Within the study of doping limits (r²SCAN+rVV10, against HSE06's band edges), In1 Li1 P2 Se6 (P-31c, No. 163) is found to have an n-type dopability limit below the conduction-band minimum (CBM) of 0.29 eV.

The (310) surface plane of Ba7 In4 K1 Nb4 O24 (P-43m, No. 215) was studied in r²SCAN, where its surface energy σ equals 1.22 J m-2.